[transition-state theory on r2SCAN-D4//PBE0-D3(BJ)] gas-phase reaction ZrCp2(NMe2)2 → ZrCp2H(NMe2) + MeN=CH2 (remark: not checked against measurements): common logarithm of the unimolecular rate coefficient in the high-pressure limit (s⁻¹), 200 °C = -8.9, common logarithm of the unimolecular rate coefficient in the high-pressure limit (s⁻¹), 300 °C = -5.1, common logarithm of the unimolecular rate coefficient in the high-pressure limit (s⁻¹), 400 °C = -2.4
[r²SCAN] amorphous multicomponent oxide with In, Ga and Zn cations in a mole ratio of 3:1:1, In atom (neighbours O at 2.10, 2.12, 2.28 and 2.30 Å; nearest metal Ga at 3.22 Å; 2.1 Å from the defect) with the most spin in its sphere at an O vacancy (charge +1; the missing O was bonded to 4 In; nearest metals In at 2.1 Å, In at 2.2 Å, In at 2.6 Å, In at 2.6 Å and In at 3.7 Å) (remark: a learned potential made the glass; the structure isn't a minimum in HSE06; it may ionize in a larger cell; this form is never the stable one in HSE06): s-orbital spin population in the atom's PAW sphere = 0.078 electrons, spin-up minus spin-down p occupancy of the atom's PAW sphere = 0.044 electrons, local d spin magnetization in the PAW sphere = 0.008 electrons
[a collision-limit estimate on CCSD(T)//PBE0-D3(BJ)] the gas-phase reaction Si(OH)2 → Si(OH) + OH (remark: not checked against measurements): log10 of the upper limit to the high-pressure-limit rate constant (s⁻¹) at 200 °C = -39.7, log10 of the upper limit to the high-pressure-limit rate constant (s⁻¹) at 300 °C = -29.7, log10 of the upper limit to the high-pressure-limit rate constant (s⁻¹) at 400 °C = -22.7
[ωB97M-V/SMD//B3LYP-D4] fourth transition state in the aqueous cleavage of the Si-N bond of Si(NH2)(OH)2-NHSiH3 (a cluster model of silicon nitride) by water (helped by H3PO4), 3 further explicit waters, etchant at 1 mol/L, associative path; at this point: Si-N breaks: Wiberg bond index (WBI) for the Si-N bond to the departing group = 0.14, IAO net charge q(Si) of the central atom = 1.90 e, IAO partial charge of the leaving nitrogen atom = -1.00 e
[rev-vdW-DF2//r2SCAN+rVV10] CF2/Si(100)-(2×1)-Cl (one Cl bonded to each dimer atom), coverage 0.85 per nm², intact (remark: not checked against measurements; at best metastable, as a reacted form is lower in r2SCAN+rVV10): ΔE_ads (negative means binding) = -0.11 eV
[HSE06] gallium mononitride (GaN), V_N-Fe_Ga pair, charge 0, spin 2, about Cs symmetry, nucleus: N with 3 Ga at 1.92 to 1.95 Å and 1 Fe at 1.99 Å, 1.99 Å from the atom with the most spin: ¹⁴N Fermi contact hyperfine constant = 2.70 MHz, axial part b of the ¹⁴N hyperfine interaction (A∥ = a_iso + 2b) = 0.45 MHz, ¹⁴N nuclear quadrupole coupling constant = -1.01 MHz, ηQ = 0.21, net spin within the atom's Voronoi cell = 0.081 electrons, s-orbital spin population in the atom's PAW sphere = 0.004 electrons
[ωB97M-V//r2SCAN+rVV10] amorphous WO3 slab with a surface OH density of 4.1 per nm², modeling the native oxide on tungsten, reaction MoF6 → MoF5* + F*, 1.46 nm² cell (remark: not checked against measurements; one patch of a glass that a learned potential made): energy of the adsorbed products relative to the separated reactants = -1.03 eV
[CCSD(T)//ωB97X-D3(BJ)] gas-phase EI fragmentation pathway Si(NCO)2 + e⁻ → [Si(NCO)]⁺ + NCO + 2e⁻ (remark: not checked against measurements): 0 K thermochemical threshold energy = 11.66 eV
[ωB97M-V//ωB97X-D3(BJ)] Cl⁻ + Si(OSiH3) dissociation channel of isolated SiCl(OSiH3)⁻ (remark: not checked against measurements): dissociation energy D_0 = 1.76 eV
[r2SCAN+rVV10] single Mo adatom on fcc Co(100) (remark: this method missed its lab check on barriers): adatom migration barrier for hopping in the most favorable direction = 0.342 eV, exchange diffusion barrier with a surface atom = 1.252 eV
[rev-vdW-DF2] bare (0001) surface of α-Al2O3, ordered monolayer of the carboxylic acid C7H6O2 (R-COOH → RCOO* + H*, R = phenyl, H* on a surface anion), 3.41 molecules per nm², 2 per cell (remark: this kind of calculation missed its lab check): ML thickness (top atom of uncoated substrate to top atom of film, leaving out H) = 6.5 Å
[transition-state theory on optB88-vdW//r2SCAN+rVV10] a-Si3N4 with an areal density of 4.3 per nm² for NH2 and 4.3 per nm² for NH, reaction C4H7O2* + H* → C3H8 + CO2* at a full inhibitor layer of butanoic acid (bound by nPrCOOH + NH2* → C4H7O2* + NH3; 4.3 per nm²), 1.16 nm² cell (remark: r2SCAN+rVV10 missed its lab check on layers' densities and losses; its edge-sharing tetrahedra may be unusually reactive; one patch of a glass that a learned potential made; the slab has a lower form): Arrhenius activation energy for the forward reaction (250 °C) = 3.39 eV, log10[k₊ (s⁻¹)] for the forward reaction at 250 °C = -19.3, log10 of the reverse rate constant in s⁻¹ at 250 °C = -19.2, log10[k_des(product) (s⁻¹)] at 250 °C = 12.1